## MgZn7Se8 (F-43m), interstitial Ti, an ordered alloy
DD-RSH-CAM results
remark: a lower state may be missing; this method missed its lab check on levels
emission width at 300 K (hole capture at charge +1): 0.30 eV

## rhombohedral LaAlO3 (R-3c), N interstitial defect (N_i)
DD-RSH-CAM results
remark: a lower state may be missing; this method missed its lab check on levels
emission width at 300 K (hole capture at charge -1): 0.84 eV

## HfZrO4 (Cmmm), Au on Zr's site
DD-RSH-CAM results
emission width at 300 K (electron capture at charge -1): 0.87 eV

## Ge4SeS3 (P-1), Bi-for-Se substitution (Bi_Se), alloy with an ordered atomic arrangement
HSE06 results
remark: a charge may not be stable; not checked against measurements
emission width at 300 K (electron capture at charge 0): 0.28 eV

## Al8SbAs7 (F-43m), Ta-for-Al substitution (Ta_Al), ordered alloy, 16e site, 4 As neighbours at a mean 2.48 Å
DD-RSH-CAM results
emission width at 300 K (electron capture at charge +1): 0.20 eV

## cubic Sc2O3, Ta-for-Sc substitution (Ta_Sc), substitutional on Wyckoff letter d (multiplicity 24), surrounded by 6 oxygen atoms averaging 2.12 Å away
HSE06 results
remark: a charge may not be stable
emission width at 300 K (hole capture at charge +1): 0.71 eV

## ceria (CeO2) (Fm-3m), Cd on Ce's site
DD-RSH-CAM results
emission width at 300 K (electron capture at charge +1): 0.88 eV

## InAl3As4 (P-43m), Ti-for-In substitution (Ti_In), alloy with an ordered atomic arrangement
HSE06 results
remark: this method missed its lab check on levels
emission width at 300 K (hole capture at charge -1): 0.21 eV

## Ga3AlP4 (P-43m), B on P's site, an ordered alloy
DD-RSH-CAM results
emission width at 300 K (electron capture at charge -1): 0.31 eV

## alpha-Bi2Te3, Nb-for-Bi substitution (Nb_Bi)
HSE06 results
remark: a charge may not be stable; this method missed its lab check on levels
emission width at 300 K (electron capture at charge +1): 0.19 eV

## MgZnO2 (Pmc2_1), Re-for-Zn substitution (Re_Zn), alloy with an ordered atomic arrangement
HSE06 results
emission width at 300 K (hole capture at charge +2): 0.70 eV

## hafnon (HfSiO4), Nb-for-Si substitution (Nb_Si)
DD-RSH-CAM results
remark: this method missed its lab check on levels
emission width at 300 K (hole capture at charge 0): 0.83 eV

## MgAl2O4 spinel (Fd-3m), Re-for-Al substitution (Re_Al)
HSE06 results
emission width at 300 K (hole capture at charge 0): 0.74 eV

## GaAl3P4 (P-43m), Mn-for-Ga substitution (Mn_Ga), alloy with an ordered atomic arrangement
DD-RSH-CAM results
remark: a charge may not be stable; this method missed its lab check on levels
emission width at 300 K (electron capture at charge 0): 0.26 eV

## Al7BN8 (Cm), vanadium-for-B substitution, alloy with an ordered atomic arrangement
DD-RSH-CAM results
remark: this method missed its lab check on levels
emission width at 300 K (electron capture at charge +1): 0.74 eV

## Aurivillius-phase SrBi2Ta2O9 (Cmc2_1), Pt-for-Ta substitution (Pt_Ta)
HSE06 results
emission width at 300 K (electron capture at charge 0): 0.64 eV

## alpha-AlF3 (R-3c), vanadium-for-Al substitution
DD-RSH-CAM results
remark: this method missed its lab check on levels
emission width at 300 K (electron capture at charge +1): 1.03 eV

## CdTe, Re-for-Cd substitution (Re_Cd)
HSE06 results
remark: a charge may not be stable
emission width at 300 K (electron capture at charge +2): 0.23 eV

## Zn4SeS3 (P-43m), C interstitial defect (C_i), alloy with an ordered atomic arrangement
DD-RSH-CAM results
remark: a lower state may be missing; this method missed its lab check on levels
emission width at 300 K (electron capture at charge +1): 0.51 eV

## C-type Dy2O3, Br-for-O substitution (Br_O)
DD-RSH-CAM results
remark: a lower state may be missing; this method missed its lab check on levels
emission width at 300 K (hole capture at charge 0): 0.65 eV

## rhombohedral BaTiO3 (R3m), W-for-Ba substitution (W_Ba)
HSE06 results
remark: a charge may not be stable
emission width at 300 K (hole capture at charge +3): 0.66 eV

## tetragonal perovskite PbTiO3, Ni-for-Ti substitution (Ni_Ti)
HSE06 results
remark: this method missed its lab check on levels
emission width at 300 K (electron capture at charge -1): 0.61 eV

## Y3Al5O12 garnet, Cr-for-Al substitution (Cr_Al), site 16a, first coordination shell 6 × O, average site–O distance 1.92 Å
HSE06 results
remark: this method missed its lab check on levels
emission width at 300 K (electron capture at charge +1): 0.75 eV

## Al2SbAs (P-4m2), C-for-Al substitution (C_Al), alloy with an ordered atomic arrangement
HSE06 results
remark: this method missed its lab check on levels
emission width at 300 K (hole capture at charge 0): 0.23 eV

## ScAl7N8 (Cm), K-for-Al substitution (K_Al), alloy with ordered site occupancy, 2a crystallographic site with 4 adjacent nitrogen atoms, 1.91 Å away on average
HSE06 results
remark: a lower state may be missing
emission width at 300 K (electron capture at charge -1): 0.61 eV

## hexagonal La2O3 (P-3m1), interstitial Co
HSE06 results
remark: a lower state may be missing; this method missed its lab check on levels
emission width at 300 K (electron capture at charge +2): 0.60 eV